first transition structure for scission of the Ge-O bond of Ge(OGeH<sub>3</sub>)<sub>2</sub>(OH)-OGeH<sub>3</sub>, a molecular model of GeO<sub>2</sub>, by the F⁻ ion in water, 3 further explicit waters, etchant at 1 mol/L, associative path; at this point: Ge-F forms | B3LYP-D4/C-PCM | Ge–O distance to the leaving group: 1.793 Å | abs(ν<sub>imag</sub>): 96 cm^-1 | Ge-F distance (forming bond): 2.454 Å | attack angle relative to the bond to the leaving group: 172 degrees
second intermediate in the aqueous cleavage of the Ge-O bond of Ge(OH)3-OSiH3 (a cluster model of SiGe's oxide) by HF, 2 further explicit waters, etchant at 1 mol/L, associative path; at this point: adduct | B3LYP-D4/C-PCM | Ge–O distance to the leaving group: 2.003 Å | d(Ge–F) of the new bond: 1.842 Å | angle θ between the newly formed bond and the bond to the leaving group (LG): 178 degrees
TS2 of Ge-O bond cleavage in the GeO model cluster Ge(OH)-OGeOH under aqueous acid hydrolysis with H<sub>3</sub>O⁺, 3 further explicit waters, etchant at 1 mol/L, associative path; at this point: H transfer | B3LYP-D4/C-PCM | Ge–O distance to the leaving group: 1.922 Å | abs(ν<sub>imag</sub>): 598 cm^-1
the fourth transition state in the aqueous cleavage of the Ge-O bond of Ge(OH)3-OGe(OH)3 (a cluster model of GeO2) by water, 6 further explicit waters, in pure water, associative path; at this point: Ge-O breaks | B3LYP-D4/C-PCM | Ge–O distance to the leaving group: 2.355 Å | abs(ν<sub>imag</sub>): 55 cm^-1
first intermediate in the aqueous cleavage of the Ge-O bond of Ge(OH)3-OSiH3 (a cluster model of SiGe's oxide) by water, 4 further explicit waters, in pure water, associative path; at this point: adduct | B3LYP-D4/C-PCM | Ge–O distance to the leaving group: 1.822 Å
intermediate in the aqueous cleavage of the Ge-O bond of Ge(GeH3)(OH)2-OGeH3 (a cluster model of germanium's native oxide) by acid hydrolysis with H3O⁺, 3 further explicit waters, etchant at 1 mol/L, associative path; at this point: adduct | B3LYP-D4/C-PCM | Ge–O distance to the leaving group: 1.964 Å
the intermediate in the aqueous cleavage of the Ge-O bond of GeH(SiH3)2-OH (a cluster model of SiGe) by water, 3 further explicit waters, in pure water, associative path; at this point: adduct | B3LYP-D4/C-PCM | Ge–O distance to the leaving group: 2.186 Å
second transition state in the aqueous cleavage of the Ge-O bond of Ge(OH)3-OSiH3 (a cluster model of SiGe's oxide) by HF, no further explicit waters, etchant at 1 mol/L, associative path; at this point: H transfer | B3LYP-D4/C-PCM | Ge–O distance to the leaving group: 2.011 Å | abs(ν<sub>imag</sub>): 1307 cm^-1